Computed values

r2SCAN run on Cu4SnGeS6 (Cm, No. 8), +1% isotropic strain within the (100) plane (remark: without LO-TO splitting) finished: highest optical phonon frequency at Γ = 368 1/cm
r2SCAN run on Na2CaHfTe4 (P2/m, No. 10), -0.8% isotropic strain within the (001) plane (remark: without LO-TO splitting) finished: highest optical phonon frequency at Γ = 212 1/cm
HSE12s run on Cd5ZnSSe5 (R3, No. 146), -0.5% isotropic strain within the (0001) plane (remark: without LO-TO splitting) finished: highest optical phonon frequency at Γ = 274 1/cm
PET-OMat-S+D3(BJ) (machine-learned potential) run on LuSi2NbO8 (I-4, No. 82) (remark: without LO-TO splitting) finished: highest optical phonon frequency at Γ = 864 1/cm
PBEsol run on CsNaOsO4 (I-4, No. 82) (remark: without LO-TO splitting) finished: highest optical phonon frequency at Γ = 888 1/cm
PBEsol run on In4N2PAs (I-4, No. 82), +3% isotropic strain within the (001) plane (remark: without LO-TO splitting) finished: highest optical phonon frequency at Γ = 481 1/cm
MACE-MPA-0 (machine-learned potential) run on Ta4Nb5 (P-3m1) (remark: without LO-TO splitting) finished: highest optical phonon frequency at Γ = 191 1/cm
r2SCAN+rVV10 run on nickel perrhenate (NiRe2O8) (P-3m1, No. 164) (remark: without LO-TO splitting) finished: highest optical phonon frequency at Γ = 1043 1/cm